Calculated properties

- gas-phase dissociation GaCpMe2 → GaMe2 + Cp: B2GP-PLYP-D3(BJ)//ωB97X-D3(BJ) (remark: not checked against measurements) bond dissociation energy at 0 K 3.06 eV
- gas-phase dissociation LaEtCl2 → LaCl2 + C2H5: ωB97M-V//ωB97X-D3(BJ) (remark: not checked against measurements) bond dissociation energy at 0 K 2.81 eV
- gas-phase dissociation Ga(NMe3) → Ga + NMe3: B2GP-PLYP-D3(BJ)//ωB97X-D3(BJ) (remark: not checked against measurements) bond dissociation energy at 0 K 0.57 eV
- gas-phase dissociation WCl5(SMe2) → WCl5 + Me2S: r²SCAN-D4//ωB97X-D3(BJ) (remark: not checked against measurements) bond dissociation energy at 0 K 0.97 eV
- AsFCl + F channel of gas-phase AsF$_{2}$Cl dissociation: PBE0-D3(BJ)//ωB97X-D3(BJ) (remark: not checked against measurements) bond dissociation energy at 0 K 4.60 eV
- Cl–F bond in gas-phase ClF: r²SCAN-D4//ωB97X-D3(BJ) (remark: not checked against measurements) bond dissociation energy at 0 K 2.59 eV
- the gas-phase dissociation tBuSH → StBu + H, parent molecule: tert-butanethiol: r²SCAN-D4//ωB97X-D3(BJ) (remark: not checked against measurements) bond dissociation energy at 0 K 3.61 eV
- the gas-phase dissociation W(CO)4(PH3) → W(CO)4 + PH3: PBE0-D3(BJ)//ωB97X-D3(BJ) (remark: not checked against measurements) bond dissociation energy at 0 K 1.68 eV
- reaction SbO(OH)(g) → SbO(g) + OH(g): B2GP-PLYP-D3(BJ)//ωB97X-D3(BJ) (remark: not checked against measurements) bond dissociation energy at 0 K 3.62 eV
- gas-phase dissociation AuMe(N2) → Au(N2) + CH3: PBE0-D3(BJ)//ωB97X-D3(BJ) (remark: not checked against measurements; a ligand is only loosely held, with no true bond) bond dissociation energy at 0 K 3.20 eV
- gas-phase dissociation ZrCpH2 → ZrCpH + H: PBE0-D3(BJ)//ωB97X-D3(BJ) (remark: not checked against measurements) bond dissociation energy at 0 K 2.83 eV
- reaction WCl$_{2}$(OH)(g) → WCl$_{2}$(g) + OH(g): CCSD(T)//ωB97X-D3(BJ) (remark: not checked against measurements; a ground state's spin is unsure) bond dissociation energy at 0 K 4.81 eV
- the gas-phase dissociation GeMe3(tBu) → GeMe2(tBu) + CH3: B2GP-PLYP-D3(BJ)//ωB97X-D3(BJ) (remark: not checked against measurements) bond dissociation energy at 0 K 3.39 eV
- gas-phase dissociation AsCl2(OEt) → AsCl(OEt) + Cl: B2GP-PLYP-D3(BJ)//ωB97X-D3(BJ) (remark: not checked against measurements) bond dissociation energy at 0 K 3.36 eV
- ZnF + Cl channel of gas-phase ZnFCl dissociation: ωB97M-V//ωB97X-D3(BJ) (remark: not checked against measurements) bond dissociation energy at 0 K 4.39 eV
- gas-phase dissociation TaCl3(OtBu) → TaCl2(OtBu) + Cl: ωB97M-V//ωB97X-D3(BJ) (remark: not checked against measurements; spin-contaminated) bond dissociation energy at 0 K 4.24 eV